Simulation summary

Formula; Space group; System; Theory; Remark; Defect formation energy [eV]
LiAgTa2O6; R3; v_Ta⁰ defect (site 1 of 2), supercell size: 40 atoms, reference: pure elements; DFT (PBEsol); -; 12.80
C15 TiCo2; Fd-3m; neutral Ti vacancy, 24-atom cell, Co-rich; DFT (PBE); doubtful: it includes the strain energy of another functional's geometry; 1.85